With r²SCAN, we obtain for InP (space group P6₃mc) (wurtzite, (0001)[21̄1̄0] shear, all other stress components relaxed) a distance between the In-P neighbours that the load stretches most (at 17.5% shear strain) of 2.590 Å, a distance between the In-P neighbours that the load stretches most (at 21% shear strain) of 2.601 Å, a distance between the In-P neighbours that the load stretches most (at 24.5% shear strain) of 2.613 Å, a distance between the In-P neighbours that the load stretches most (at 28% shear strain) of 2.628 Å, a distance between the In-P neighbours that the load stretches most (at 31.5% shear strain) of 2.643 Å and a distance between the In-P neighbours that the load stretches most (at 33.2% shear strain) of 2.652 Å.